Simulation summary

crystal  symmetry  system  method  remark  result
TaNbVW₉  Imm2  -  r2SCAN  -  mean density of states in a window of roughly ±0.4 eV centred on EF 0.411 states/eV per atom; VRH shear modulus G 125.7 GPa; VRH Young's modulus 329.0 GPa; mixing energy relative to NbV₂W₉ and Ta₂NbW₉ in the Immm structure 3.382 meV/atom; Poisson's ratio (Hill) 0.309; longitudinal sound speed in the polycrystalline material 5.148 km/s
Hf₂In₄Ga  P4/mbm  neutral vacant Ga site (VGa), 28-atom simulation cell  r2SCAN  -  mean density of states in a window of roughly ±0.4 eV centred on EF 0.548 states/eV per atom
Sc₄Au₃Ge (101̄0) surface  R3̄m  4.1 Å thick layer  LDA  -  electron work function 3.31 eV
Al3BP2As2  Pmm2  neutral P-on-B antisite, 72-atom cell, from the pure elements  r2SCAN  doubtful  formation enthalpy 0.29 eV